formula	system	functional	remark	result
surface obtained by adding 7.1 Cl atoms per nm² to bare W(110)	recoil ejection of Cl from the surface, outermost surface Cl, 3-fold coordinated to W, one run after a 4.3 eV kick straight out along the normal, lateral cell area 0.85 nm², 0 K	r2SCAN molecular dynamics	the fragment may still share charge with the slab where its flight was stopped	local magnetic moment in the atomic spheres of the Cl at 10.65 fs 0.00 μB; local magnetic moment in the atomic spheres of the Cl at 23.43 fs 0.00 μB; local magnetic moment in the atomic spheres of the Cl at 38.42 fs 0.00 μB; local magnetic moment in the atomic spheres of the Cl at 53.03 fs 0.00 μB; local magnetic moment in the atomic spheres of the Cl at 73.34 fs 0.24 μB; local magnetic moment in the atomic spheres of the Cl at 96.33 fs 0.33 μB
initially bare Si(100), with buckled dimers (p(2×2)), then modified (added Cl: 1.7 per nm²)	recoil ejection of Cl from the surface, kick along the outward normal to the Cl atom, which has 1 Cl-Si bond to the surface and is outermost, 1.18 nm² cell at 0 K, one trajectory after a recoil of 5.063 eV	r2SCAN molecular dynamics	-	local magnetic moment in the atomic spheres of the Cl at 10.15 fs 0.00 μB; local magnetic moment in the atomic spheres of the Cl at 22.47 fs 0.00 μB; local magnetic moment in the atomic spheres of the Cl at 37.7 fs 0.00 μB; local magnetic moment in the atomic spheres of the Cl at 57.33 fs 0.35 μB; local magnetic moment in the atomic spheres of the Cl at 80.94 fs 0.45 μB
surface obtained by adding 1.5 Cl atoms per nm² to bare Cu(111)	recoil ejection of Cl from the surface, outermost surface Cl, 3-fold coordinated to Cu, one run after a 3.672 eV kick straight out along the normal, lateral cell area 0.66 nm², 0 K	r2SCAN molecular dynamics	-	local magnetic moment in the atomic spheres of the Cl at 13.45 fs 0.00 μB; local magnetic moment in the atomic spheres of the Cl at 25.25 fs 0.00 μB; local magnetic moment in the atomic spheres of the Cl at 42.32 fs 0.00 μB; local magnetic moment in the atomic spheres of the Cl at 64.02 fs 0.00 μB; local magnetic moment in the atomic spheres of the Cl at 85.92 fs 0.00 μB
β-Si3N4(0001) with 6.0 NH2 and 6.0 NH per nm², then modified (NH2 replaced by Cl: 0.7 per nm²)	recoil ejection of Cl from the surface, individual trajectory of chlorine recoiling perpendicularly outward from 0.48 Å below the slab's highest atom, initial kinetic energy 6.45 eV, 1 Cl–Si bond to the surface, 0 K, 1.50 nm² cell	r2SCAN molecular dynamics	the fragment may still share charge with the slab where its flight was stopped	local magnetic moment in the atomic spheres of the Cl at 8.8 fs 0.00 μB; local magnetic moment in the atomic spheres of the Cl at 19.3 fs 0.00 μB; local magnetic moment in the atomic spheres of the Cl at 29.8 fs 0.00 μB; local magnetic moment in the atomic spheres of the Cl at 40.3 fs 0.00 μB; local magnetic moment in the atomic spheres of the Cl at 52.3 fs 0.00 μB
chlorinated monoclinic HfO2(-111), with 2.3 terminal Cl and 6.9 bridging Cl per nm²	recoil ejection of Cl from the surface, kick along the outward normal to the Cl atom, which has 2 Cl-Hf bonds to the surface and lies 0.69 Å below the highest atom, 1.31 nm² cell at 0 K, one trajectory after a recoil of 6.276 eV	r2SCAN molecular dynamics	-	local magnetic moment in the atomic spheres of the Cl at 98.29 fs 0.30 μB
α-quartz SiO2(0001) with 9.7 geminal silanols per nm², then modified (OH replaced by Cl: 0.7 per nm²)	recoil ejection of Cl from the surface, outermost Cl atom with 1 Cl-Si bond to the surface, 6.31 eV recoil along the outward surface normal, 1.44 nm² cell, 0 K, single trajectory	r2SCAN molecular dynamics	-	local magnetic moment in the atomic spheres of the Cl at 8.8 fs 0.00 μB; local magnetic moment in the atomic spheres of the Cl at 19.3 fs 0.00 μB; local magnetic moment in the atomic spheres of the Cl at 31.3 fs 0.00 μB; local magnetic moment in the atomic spheres of the Cl at 46.3 fs 0.31 μB; local magnetic moment in the atomic spheres of the Cl at 64.3 fs 0.35 μB; local magnetic moment in the atomic spheres of the Cl at 85.3 fs 0.40 μB